DFT results

Compound; Space group; Case; Method; Remark; Result
anatase TiO2:Zr (I41/amd) with Zr_Ti on 3.12% of Ti sites, 9.1×10²⁰ cm⁻³; -; periodic array of neutral dopants, at the undoped r2SCAN lattice, no spin-orbit coupling; LAK on r2SCAN geometries; not checked against measurements; no. of free carriers per dopant (host conduction or valence band) 0.00
SiH2I2 adsorbed on the mixed cobalt/silicon-terminated (100) face of CoSi already covered with 3.4 CO species per square nanometer; -; 1.17 nm² cell; r2SCAN+rVV10//rev-vdW-DF2; "the same calculation in rev-vdW-DF2 missed its lab check on clean surfaces; an adsorbed state may be short-lived; an adsorbate has partly split; it may split as it lands; the slab's lower magnetic state isn't used"; change in adsorption energy relative to the clean surface (positive = weaker binding) 0.13 eV
gallium nitride; -; Fe_Ga–P_N, charge -1, spin 2, about Cs symmetry, nucleus: P with 3 Ga at 2.20 Å and 1 Fe at 2.25 Å, part of the defect, 2.25 Å from the atom with the most spin; DD-PBE0 on HSE06 geometries; -; spin density integrated over the atom's Voronoi cell 0.068 electrons
amorphous In-Ga-Zn oxide (In:Ga:Zn = 5:1:6); -; "In atom (bonded to 5 O; 3.89 Å from the defect) at interstitial H (charge -1; as a hydroxyl; nearest metals Zn at 2.6 Å, In at 2.7 Å, Ga at 2.8 Å, Zn at 2.8 Å and In at 2.8 Å)"; r2SCAN; "such values missed their lab check, which had only other elements; a learned potential made the glass; it may ionize in a larger cell; metals trap two of the electrons, and in HSE06 such forms are almost never as stable as charge +1"; "¹¹⁵In quadrupolar coupling constant C_Q 177 MHz; ηQ 0.75"
MoP; P-6m2; O migration by the interstitial mechanism, at the highest saddle for diffusion in three dimensions, O next to 1 P and 1 Mo; r2SCAN; -; "nearest O–P separation 1.59 Å; nearest O–Mo separation 1.98 Å; distance from O to the nearest ideal P lattice site 1.26 Å; oxygen hopping distance 2.26 Å"
pre-reaction complex of the gas-phase protolysis WO2Cl2 + H2O2 → WO2(OOH)Cl + HCl; -; singlet; ωB97X-D3(BJ); -; "ΔS(298 K, 1 bar) relative to separated reactants -156.4 J/(mol K); Hirshfeld charge of the first reactant fragment -0.10 e"
O vacancy with added H and OH near the interface of SiO2 on Si(001) (model 2); -; 0.8 Å into the Si from interface 1; r2SCAN; "one site in one model; a lower structure may be missing; not checked against measurements"; "binding energy (positive if bound) relative to a free H atom and a free OH radical (charge 0 before and after) 6.24 eV; binding energy (positive if bound) relative to a free H atom and a free OH radical (Fermi level at the VBM of Si) 6.24 eV; binding energy (positive if bound) relative to a free H atom and a free OH radical (Fermi level at mid-gap of Si) 6.24 eV; binding energy (positive if bound) relative to a free H atom and a free OH radical (Fermi level at the CBM of Si) 6.24 eV"
amorphous In-Zn oxide (In:Zn = 2:1); -; "O atom (bonded to 1 In and 2 Zn; 2.97 Å from the defect) at interstitial H (charge -1; as H on metal; nearest metals In at 1.8 Å, In at 1.9 Å, Zn at 2.9 Å, In at 3.0 Å and In at 3.2 Å)"; HSE06 on r2SCAN geometries; "such values missed their lab check; a learned potential made the glass; usually not the lowest form at this charge"; ¹⁷O C_Q 4.82 MHz
reaction Ni(tmeda)Cl2(g) + 4/7 N2O(g) → Ni(s) + 6/7 tmeda(g) + 2/7 HCN(g) + 4/7 CO(g) + 4/7 N2(g) + 2 HCl(g); -; tmeda: tetramethylethylenediamine; ωB97M-V with measured sublimation enthalpies; this method missed its lab check; enthalpy of reaction at 298 K 0.47 eV
amorphous WSi2 with one added In atom; -; relaxed from the largest voids, mean over sites; r2SCAN; a learned potential made the glass; "q_Bader(In) at the energy minimum 0.41 e; atomic volume of In at its relaxed site from Bader analysis 16.6 Å3; magnetic moment of In at rest 0 μ_B; nearest-neighbour distance from In at its equilibrium position 2.56 Å"
RuTi; Pm-3m; O trapped at a vacancy of Ru, O next to 1 Ru and 4 Ti, including the vacancy's formation, O taken from H2O with release of H2, removed Ru referred to the pure element; r2SCAN; not checked against measurements; "solution energy without ZPE correction 1.25 eV; zero-point-corrected energy of solution ΔE_sol 1.03 eV"
Ni at the coincidence boundary between Rh (111) and hexagonal wurtzite AlN (000-1) terminated by N; -; substituting on the most open Rh site, one solute atom per 0.75 nm², matched at 4:3 surface cells, rotated by 30°, AlN strained by -0.1% and -0.1%; r2SCAN; "not checked against measurements; an idealized interface, with no sites tried inside the AlN"; E_seg relative to a substitutional site in bulk Rh (negative if bound) -0.37 eV